Within HSE06, a Si atom (bonded to 3 O at 1.61 to 1.63 Å and 1 Si at 2.46 Å; 1.5 Å from the defect's centre; 3.6 Å into the amorphous SiO2 from the interface at the C face (000-1) of 4H-SiC) at an O vacancy (charge 0; 2.3 Å into the amorphous SiO2 from the interface at the C face (000-1) of 4H-SiC) in a stack of SiO2 (nitrided) on SiC (4H polytype, polar planes) (remark: one small model of the interface) is found to have an intrinsic-atomic-orbital (IAO) charge of Si (ground state) of 1.42 e.